crystal, space group, case, functional, result
C12H12N2Te2, P-1, uniaxial strain ε = +2.4% along [001], r2SCAN+D3(BJ), a 6.741 angstrom; cell length b 7.495 angstrom; c 7.849 angstrom; ρ 2.298 g/cc; average nearest-neighbor distance 1.218 angstrom; minimum first-shell distance around H 1.082 angstrom
Cu2LiSc2, I4/mmm, -, PBEsol, bulk elastic modulus 56 GPa
nickel monoxide, Fm-3m, FM ordering, LDA, total magnetic moment per atom 0.0 Bohr magnetons per atom
C5Nb2Ta2, Cm, "(001) biaxial strain, ε = -1.2%", r2SCAN, a 9.864 angstrom; cell length b 4.329 angstrom; c 7.056 angstrom; ρ 9.394 g/cc; average nearest-neighbor distance 2.151 angstrom; minimum first-shell distance around C 2.140 angstrom